DD-PBE0 on HSE06 geometries predicts that a Mg–F defect pair (Mg(Si)–F(O)) in α-quartz SiO2 in #154 (charge 0, spin 1/2, about C1 symmetry, nucleus: O with 1 Si at 1.67 Å and 1 Mg at 1.99 Å, with the most spin) (remark: HSE06, which gave the structure, may spread the hole too far) has a ¹⁷O A_iso of -55.1 MHz, a ¹⁷O dipolar hyperfine coupling T (A∥ = a_iso + 2T) of -136 MHz, a ¹⁷O quadrupolar coupling constant CQ of -15.7 MHz and a site spin magnetisation (Voronoi-cell integration) of 0.928 electrons.